{"compound": "reduced-density amorphous InGaZnO4 (ρ = 5.24 g cm⁻³)", "system": "Ga atom (bonded to 4 O; 3.77 Å from the defect) at an O vacancy holding one H (charge -1; as H on metal; the missing O was bonded to 2 Ga and 2 Zn; nearest metals Ga at 1.8 Å, Zn at 2.5 Å, Ga at 2.9 Å, In at 3.3 Å and Zn at 3.5 Å)", "method": "DFT (r2SCAN)", "remark": "such values missed their lab check; a learned potential made the glass; it may ionize in a larger cell; metals trap two of the electrons, and in HSE06 such forms are almost never as stable as charge +1; includes a lasting rearrangement of the glass", "⁷¹Ga QCC (C_Q) [MHz]": -12.0, "EFG asymmetry parameter η": 0.46}